Computed values

A Zn atom (bonded to 4 O; 3.41 Å from the defect) at an O vacancy holding two H (charge 0; as two H on metals; the missing O was bonded to 1 In, 1 Ga and 1 Zn; nearest metals Zn at 1.5 Å, Ga at 2.0 Å, In at 2.2 Å, Ga at 2.8 Å and Zn at 3.7 Å) in amorphous indium gallium zinc oxide with an atomic ratio of In:Ga:Zn = 2:1:1 was studied in r²SCAN (remark: such values missed their lab check; a learned potential made the glass), where its ⁶⁷Zn quadrupolar coupling constant C_Q equals -24.3 MHz and its EFG asymmetry parameter η equals 0.81.
Within GGA-PBEsol, V_Ni–V_Al complex in Ni₅Al₃ (Cmmm, #65) (cell chosen so that a < b) (remark: the same calculation in r2SCAN missed its lab check on diffusion in compounds) is found to have an effective E_f of the defect in stoichiometric material at 300 °C of 2.50 eV.
Substitutional Mn on the Hf site (MnHf) in baddeleyite-type hafnium dioxide (charge +2, spin 5/2, about C1 symmetry, nucleus: O with 1 Mn at 1.88 Å and 3 Hf at 2.18 to 2.31 Å, 1.88 Å from the atom with the most spin) was studied in r2SCAN on HSE06 geometries, where its ¹⁷O CQ equals -4.34 MHz and its N↑ − N↓ in the atom's Voronoi cell equals 0.005 electrons.
Within harmonic transition-state theory on RPBE//rev-vdW-DF2, the reaction CH3NC* → CH2NC* + H* on Co(0001) is found to have a log10 of the forward rate constant in s⁻¹ at 200 °C of -2.6, a log10 of the forward rate constant in s⁻¹ at 300 °C of -0.2, a log10 of the forward rate constant in s⁻¹ at 400 °C of 1.5 and a log10 of the reverse rate constant in s⁻¹ at 300 °C, per site at unit coverages of 5.7.
An In atom (bonded to 5 O; 3.18 Å from the defect) at an O vacancy holding one H (charge +1; as H on metal; the missing O was bonded to 2 In, 1 Ga and 1 Zn; nearest metals Zn at 2.1 Å, Ga at 2.2 Å, In at 2.6 Å, In at 2.7 Å and Ga at 3.3 Å) in low-density amorphous InGaZnO₄ (4.75 g/cm³) was studied in r²SCAN (remark: not checked against measurements; a learned potential made the glass; without the cell's charged background, about 0.2 eV higher per unit of positive charge; with the core hole its sign may differ), where its initial-state ΔBE(In 1s) vs. the In mean in the defect-free film equals -0.24 eV and its initial-state In 1s core-level binding energy shift relative to the same atom in the defect-free structure equals 0.20 eV.
a regular C-C bond near the interface of SiO2 on the polar faces of 4H-SiC (model 4) (1.1 Å into the 4H-SiC from interface 1, the Si face, (0001), of 4H-SiC against SiO2, total charge +1, reaction: among the atoms of C-H-C, a step that breaks C-H and forms C-C and O-H) was studied in HSE06 (remark: one path at one site in one model; the products have a lower arrangement; not checked against measurements), where its total-energy change from initial to final state equals 0.02 eV.
the (100)-oriented 180° domain wall in tetragonal PbTiO₃ (at -1% biaxial strain perpendicular to the polar axis) was studied in r²SCAN (remark: not checked against measurements; the cell's two walls may interact), where its EDW equals 332 mJ/m².
Substitutional Nb on the Si site (NbSi) in beta-trisilicon tetranitride (defect charge +1, conc. 1E20 cm-3, w/o free-carrier scattering, directional avg.) was studied in HSE06 (partly with r2SCAN force constants) + T-matrix and Boltzmann transport (remark: the same calculation in r2SCAN missed its lab check on dopants that give free carriers; the defect's scattering is probably a little low; may not be converged in the phonon mesh; this method makes the pure crystal's conductivity far too high), where its κL (300 K, boundary MFP 20 nm) equals 17.7 W m⁻¹ K⁻¹, its κL (300 K, boundary MFP 100 nm) equals 31.8 W m⁻¹ K⁻¹ and its κL (300 K, boundary MFP 1000 nm) equals 49.3 W m⁻¹ K⁻¹.
NH-covered Si-terminated NbSi₂(101̄2) (1.53 nm² surface supercell) was studied in r2SCAN+rVV10//rev-vdW-DF2 (remark: not checked against measurements; the surface itself rearranges; lies above a mixture of thinner and denser layers in rev-vdW-DF2), where its adlayer formation energy per adsorbate at 11.7/nm², with gaseous NH₃ and H₂ as reference states equals -0.58 eV.
the gas-phase dissociative electron attachment e⁻ + SnH3(NHtBu) → SnH2(NHtBu) + H⁻ was studied in r2SCAN-D4//ωB97X-D3(BJ) (remark: not checked against measurements), where its thermochemical reaction threshold ΔE(0 K) equals 2.19 eV.
Within r²SCAN, an O vacancy near the interface of SiO₂ on Si₀.₇₅Ge₀.₂₅(001) strained to Si (2.0 Å into the amorphous SiO2 from interface 1, total charge 0, reaction: Si-Si + H2 → Si-H + H-Si) (remark: one path at one site in one model; may include a change elsewhere in the stack; the reactants have a lower arrangement; not checked against measurements) is found to have a formation energy of the initial state from the neutral site and gas-phase H₂ of 0.21 eV.
Within rev-vdW-DF2, a single Pt dopant replacing a host atom 5.2 Å under the Mo(111) surface (remark: this method missed its lab check on pure metals) is found to have a substitution energy of Pt for Mo relative to bulk Pt and bulk Mo of 0.49 eV.